compound & symmetry & functional & result \\
\hline
Ca8Pd2Sb & C2/m & r2SCAN & field gradient Vzz (Pd) -3.56 ×10²¹ V/m²; field gradient's asymmetry (Pd) 0.25; quadrupole coupling size (Pd) 56.7 MHz; highest NQR line (Pd) 16.8 MHz; field gradient Vzz (Sb) 14.3 ×10²¹ V/m²; field gradient's asymmetry (Sb) 0.52 \\
rhombohedral La3Y3ScSe8 & R-3m, #166 & r2SCAN+rVV10 & field gradient Vzz (La) -2.56 ×10²¹ V/m²; field gradient's asymmetry (La) 0.44; quadrupole coupling size (La) 12.8 MHz; highest NQR line (La) 2.68 MHz; field gradient Vzz (Y) 0.47 ×10²¹ V/m²; field gradient's asymmetry (Y) 0.89 \\
Co2O3 & R-3 & r2SCAN+U & field gradient Vzz (O) 4.32 ×10²¹ V/m²; field gradient's asymmetry (O) 0.46; quadrupole coupling size (O) 2.67 MHz; highest NQR line (O) 0.773 MHz \\
Rb2SiOSe2 & C2/m & r2SCAN+rVV10 & field gradient Vzz (Si) 2.94 ×10²¹ V/m²; field gradient's asymmetry (Si) 0.28; field gradient Vzz (O) 6.49 ×10²¹ V/m²; field gradient's asymmetry (O) 0.87; quadrupole coupling size (O) 4.02 MHz; highest NQR line (O) 1.09 MHz \\
trigonal SrMgPd2Ge2 & P-3m1, #164 & r2SCAN & field gradient Vzz (Ge) 2.98 ×10²¹ V/m²; field gradient's asymmetry (Ge) 0.00; quadrupole coupling size (Ge) 14.1 MHz; highest NQR line (Ge) 2.35 MHz \\
monoclinic CuInHfS3 & P21/m, #11 & r2SCAN & field gradient Vzz (Cu) 1.90 ×10²¹ V/m²; field gradient's asymmetry (Cu) 0.18; quadrupole coupling size (Cu) 10.1 MHz; highest NQR line (Cu) 5.07 MHz; field gradient Vzz (In) 2.40 ×10²¹ V/m²; field gradient's asymmetry (In) 0.94 \\
CaZrNi2As2 & P63/mmc & r2SCAN & field gradient Vzz (As) 0.00 ×10²¹ V/m² \\
monoclinic Ba4RhI3 & P2/c, #13 & r2SCAN+rVV10 & field gradient Vzz (Rh) -10.9 ×10²¹ V/m²; field gradient's asymmetry (Rh) 0.01 \\